According to r2SCAN+rVV10, a single Bi adatom on suspended graphene containing a H-passivated divacancy, one H on each of its 4 edge atoms (saddle-point geometry for through-sheet diffusion) has a distance from the sheet's mid-plane of 0.00 Å, a Bader charge of Bi of 1.00 e, a Hirshfeld moment of Bi of 0.73 μB, a net spin moment of 1 μB, a shortest Bi-C distance of 2.30 Å and a deformation energy of the sheet of 5.59 eV.
At the HSE06 ΔSCF on r2SCAN geometries level, an In atom (with a share of the trapped electrons; neighbours O at 2.10, 2.12, 2.16 and 2.27 Å; nearest metal In at 2.67 Å; 4.92 Å from the defect) at interstitial H (charge -1; as a hydroxyl; nearest metals Ga at 2.6 Å, In at 2.7 Å, In at 2.7 Å, In at 2.9 Å and Zn at 3.0 Å) in low-density a-InGaZnO4 model with ρ = 5.24 g·cm⁻³ (remark: not checked against measurements; a learned potential made the glass; metals trap two of the electrons, and in HSE06 such forms are almost never as stable as charge +1; includes a lasting rearrangement of the glass; without the cell's charged background, about 0.2 eV higher per unit of positive charge) shows a core-level In 3d binding-energy shift (relative to its element's mean in the defect-free film) of -0.62 eV.